Formula  System  Functional  Remark  Depth coordinate of the projectile at time 14.6 fs [Å]  Depth coordinate of the projectile at time 17.1 fs [Å]  Depth coordinate of the projectile at time 31.1 fs [Å]  Depth coordinate of the projectile at time 46.7 fs [Å]  Depth coordinate of the projectile at time 87.5 fs [Å]  Depth coordinate of the projectile at time 152.1 fs [Å]
pristine monoclinic HfO₂(1̄11)  one impact of a neutral 5 eV H atom, incidence along the surface normal, impact parameter 0.80 Å with respect to O at 1.2 Å depth and 1.59 Å with respect to Hf at 1.2 Å depth, surface temperature 0 K, depth counted downward from the top host atom  r²SCAN molecular dynamics  one trajectory, not a mean  1.42  1.79  3.63  1.86  1.39  2.93